DFT results

In2BiTe (001) (space group Cmcm), 12.4 Å thick layer by HSE06 hybrid DFT → electron affinity 4.0 eV
SnTeS4, tantalum at the tin position (TaSn) in a sheet, substitution level 1/12 by r2SCAN meta-GGA → ionization potential 5.6 eV
Sc4Ge2O (space group I4/mmm), tin at the germanium position (SnGe), substitution level 1/10 by DFT (PBEsol) → density of states within about 0.4 eV of the Fermi level 0.769 states/eV per atom
Ni2Pd2Cu (space group Cmcm) by DFT-LDA → net magnetic moment 0.3 μB per atom
NiAs-type SnCu (space group P63/mmc), antimony at the copper position (SbCu), substitution level 1/16 by r2SCAN meta-GGA → lattice constant a 4.217 Å, lattice constant c 5.040 Å, mean distance from the doped site to its 8 nearest neighbours 2.893 Å, change in volume per atom 4.366 %
Bi2Sb2Te3Se3, sheet by WC → calculated band gap 0.4 eV
MnNi2S6 (space group C2/m), two-dimensional structure, number of layers: 1 by HSE06 hybrid DFT → calculated band gap 0.8 eV
Au3Cu3Ga (10-10) (space group P63/m), 12.5 Å thick layer by rMS-RPBEl → work function 4.6 eV
TiMo (100) (space group Pmmn), 6.6 Å thick layer by HISS → work function 4.7 eV
Au4Ag3Bi (space group Pmma), neutral gold on the silver site (AuAg) (site 3 of 3), 32-atom supercell by DFT (PBEsol) (remark: doubtful) → density of states within about 0.4 eV of the Fermi level 0.279 states/eV per atom
Ba2MgP2 (space group Cmc21), (100) surface, 4.4 Å film by HSE06 hybrid DFT → surface energy 0.6 J/m²
FePd3Cu (110) (space group Cmcm), 7.6 Å thick layer by HSE06 hybrid DFT (remark: doubtful) → spin polarisation near the Fermi level -13.54 %
SrCa2Ir (space group Cmcm), neutral iridium vacancy (VIr), supercell size: 24 atoms, reference: pure elements by r2SCAN meta-GGA → formation energy 1.3 eV
NiAg2Ir4 (space group Cm) by HSE06 hybrid DFT → density of states within about 0.4 eV of the Fermi level 0.746 states/eV per atom
Sr2ZnNAs (space group P21/m) by N12-SX → calculated band gap 1.5 eV
Ti7FeIn4N4 (space group C2/m), closely spaced impurity pair by r2SCAN meta-GGA (remark: doubtful) → interaction energy of the pair (negative for attraction) 0.123 eV